First-principles data

We ran r²SCAN on tetragonal Ta<sub>5</sub>Ru<sub>4</sub>Rh (P4/mmm) and found that its electrons per atom (filled shells, Ta 5d) is 3.8, its band centre from the Fermi level (filled shells, Ta 5d) is -3.20 eV, its electrons per atom (filled shells, Ru 4d) is 7.3, its band centre from the Fermi level (filled shells, Ru 4d) is -3.33 eV, its electrons per atom (filled shells, Rh 4d) is 8.2 and its band centre from the Fermi level (filled shells, Rh 4d) is -3.26 eV. We ran r²SCAN+U on K2TlNi3F12 (R-3m) and found that its spin polarisation of current is 100 %. When hexagonal EuCdSn (P6<sub>3</sub>mc) is calculated with r²SCAN, the resistivity times mean free path along worst axis is 169 ×10⁻¹⁶ Ω m² and the spin polarisation of current is 56 %. We ran r²SCAN on monoclinic Hf<sub>2</sub>ZrTaN<sub>4</sub> (P2/m) and found that its permittivity at 633 nm (ε1) is -20 and its permittivity at 633 nm (ε2) is 5.6. We ran r²SCAN on monoclinic Ni<sub>2</sub>IrCu<sub>2</sub>Zn<sub>2</sub> (C2/m) and found that its volume is 12.1 Å³/atom. When monoclinic Ca<sub>3</sub>PdZn (P2<sub>1</sub>/m) is calculated with r²SCAN, the quadrupole coupling size (Zn) is 7.25 MHz and the highest NQR line (Zn) is 2.12 MHz. When cubic EuPd<sub>2</sub> (Fd-3m) is calculated with r²SCAN, the energy of formation is -0.75 eV/atom. When Rb3YCl6 (C2/c) is calculated with r²SCAN+rVV10, the volume is 31.0 Å³/atom. We ran r²SCAN+rVV10 on monoclinic C<sub>6</sub>H<sub>24</sub>I<sub>2</sub>N<sub>4</sub>O<sub>2</sub> (P2<sub>1</sub>/c) and found that its volume is 9.4 Å³/atom. When monoclinic Li<sub>5</sub>BrCl<sub>4</sub> (C2/m) is calculated with HSE06, the theoretical least direct gap is 6.90 eV and the theoretical band gap with spin-orbit coupling is 6.77 eV. When monoclinic Li<sub>2</sub>ScInS<sub>4</sub> (P2/m) is calculated with r²SCAN, the electrons per atom (filled shells, Sc 3d) is 1.6, the electrons per atom (filled shells, In 5s) is 0.9, the band centre from the valence band top (filled shells, In 5s) is -6.00 eV, the electrons per atom (filled shells, In 5p) is 1.6, the electrons per atom (filled shells, S 3p) is 4.9 and the band centre from the valence band top (filled shells, S 3p) is -1.85 eV. When orthorhombic Sc<sub>3</sub>BC<sub>3</sub> (Cmcm) is calculated with r²SCAN, the volume is 12.3 Å³/atom.